First-principles data

LiYbW2O8 [#13]; GGA-PBE; E_f: -2.40 eV atom⁻¹